DFT results

monoclinic BaTeP2O8 in C2/m / r2SCANh / calculated band gap: 4.2 eV
monoclinic In5Ga3P8 in C2/m / optPBE-vdW / DOS within ~0.4 eV of E_F: 0.463 states/eV per atom
orthorhombic Ti4NbW3Cu4 in Amm2 / MACE-MPA-0 (machine-learned potential) / energy per atom referenced to the I4mm atomic arrangement: -0.505 meV/atom
YMnFeGe2 in I-4m2 / HSE06 / calculated band gap: 0.0 eV
triclinic tantalum(V) oxide in P-1 / GW (G₀W₀@HSE06) / calculated band gap: 5.3 eV [experiment: Ta2O5 (phase not stated): band gap 3.9 eV]
alpha-boric oxide in P3121, +1.5% uniaxial strain along [0001] / PBEsol / m_e*: 1.60 m₀
C3H7NO2S in P212121 / rVV10 / m_e*: 2.39 m₀
MgTaPt6 in P4/mmm / SevenNet-0 (machine-learned potential) / modulus of rigidity (Hill average): 49.13 GPa / Young's modulus E in the Hill approximation: 135.7 GPa / C11: 242.4 GPa / C12: 160.8 GPa / C13: 165.0 GPa / C33: 248.9 GPa
trigonal KCdCrBr6 in P312 / PBEsol / V/N: 32 Å³ per atom
cubic perovskite lead titanium oxide / r2SCAN / hole effective mass m_h* harmonically averaged over directions: 0.452 m₀ / median energy of optical transitions: 5.720 eV
BaSrGeAs2 in P21, +1.5% biaxial strain in the (001) plane, other dimensions held / PBEsol / m_e*: 0.47 m₀
AlGa3N4 in Amm2, on the lattice of AlIn3N4 / TASK / m_e*: 0.16 m₀
monoclinic Ba3SrCu4O8 in Cm, +3% biaxial strain in the (010) plane, other dimensions held / optPBE-vdW / mean in-plane stress (negative in compression): 5.055 GPa
tetragonal FeMnPt3Ni in P4mm, at 2 GPa / PBEsol (remark: not the ground state) / net magnetic moment μ: 1.1 μB/atom
monoclinic Ag2SnSbSe4 in P2/m / PET-OMat-S (machine-learned potential) / modulus of rigidity (Hill average): 18.90 GPa / Young's modulus E in the Hill approximation: 51.08 GPa / Poisson's ratio from the Hill-averaged bulk and shear moduli: 0.351 / longitudinal sound speed in the polycrystalline material: 3.509 km s⁻¹ / transverse acoustic velocity v_T in polycrystalline form: 1.680 km s⁻¹ / θ_D from elastic constants: 195.2 K
monoclinic Ga2Al2N3P in Cm / PET-OMat-S (machine-learned potential) / minimum optical phonon frequency ω_min at the Γ point (imaginary modes negative): 112.0 cm^-1
tetragonal FeNi9Zn2 in P4/mmm, -1% biaxial strain in the (001) plane / PET-OMat-S (machine-learned potential) / V/N: 11 Å³ per atom
hexagonal CaRh3Ge2 in P6/mmm, -1% uniaxial strain along [0001] / PET-MAD-S 1.6 (machine-learned potential) / V/N: 17 Å³ per atom
MoNi3Co2 in P-6m2 / mBEEF / net magnetic moment μ: 0.9 μB/atom
InB2N2P in P3m1 / PBEsol / ΔH_f: -0.1 eV per atom
rhombohedral RhCu6 in R-3m / MACE-MPA-0 (machine-learned potential) / V/N: 12 Å³ per atom
tetragonal MgScTa in I4mm / MACE-MPA-0 (machine-learned potential) / V/N: 21 Å³ per atom
EuNiSnGe2 in I4mm, on the lattice of CaNiSnGe2 / PBEsol+SOC / DOS within ~0.2 eV of E_F: 0.751 states/eV per atom / largest local magnetic moment (spin contribution): 6.482 Bohr magnetons / magnitude of the largest atomic orbital magnetic moment: 0.316 Bohr magnetons
tetragonal RuNi8 in I4/mmm / TM / net magnetic moment μ: 0.7 μB/atom